Crystal & Space group & Method & Remark & Energy of mixing from La2TaAsO8 and Lu2TaAsO8 in the Cm structure [meV/atom] \\
\hline
monoclinic As1 La1 Lu1 O8 Ta1 & Cm & PBEsol & doubtful: the cell and its end members may not have kept one structure & 7.465 \\